{"formula": "ordered Al1.5Ga0.5S3", "sg": "Cm", "xc": "SevenNet-0 (machine-learned potential)", "mean atomic volume [Å3/atom]": 25.0}